| crystal | case | theory | remark | result |
|---|---|---|---|---|
| amorphous HfO₂ with 6.7×10¹⁴ OH/cm² | reaction [C2H5O]* + HfCp(NMe2)3 → NMe2* + [C2H5O]Hf(C5H5)(NMe2)2 (HfCp(NMe2)3 = (cyclopentadienyl)tris(dimethylamido)hafnium) at a full inhibitor layer of ethanol (bound by EtOH + OH* → C2H5O* + H2O; 5.9 per nm²), cell footprint 1.19 nm² | r²SCAN+rVV10 | not checked against measurements; in the adsorbed product the ligand only bridges to the surface; one patch of a glass that a learned potential made | reaction energy with the products still adsorbed, referenced to the separated reactants 1.91 eV |
| decomposition of chemisorbed or physisorbed Al(CH₃)₃F to surface-bound Al(CH₃)₃ and F on Al/Ir-terminated IrAl(110) | - | RPBE//rev-vdW-DF2 | this method puts whole depositions too far uphill; a bond is so stretched that an adsorbate may be little more than its pieces | reaction energy E_rxn, non-interacting separate adsorbates 0.48 eV |
| pristine Cu(111) | reaction Hf(NMe2)4 → C8H23HfN4* + H* (by C-H scission; Hf(NMe2)4 = tetrakis(dimethylamido)hafnium) at a full inhibitor layer of ethanol (bound by EtOH → C2H5O* + ½ H2; 4.7 per nm²), cell footprint 1.48 nm² | optB88-vdW//r²SCAN+rVV10 | not checked against measurements; a product has no bond to the surface, and might desorb; the inhibitors move aside, over an unknown barrier | reaction energy with the products still adsorbed, referenced to the separated reactants 0.48 eV |
| bond scission of adsorbed HCN that gives CH* and N* on ruthenium (101̄1) | - | r²SCAN+rVV10//rev-vdW-DF2 | not checked against measurements | reaction energy E_rxn, non-interacting separate adsorbates -1.30 eV |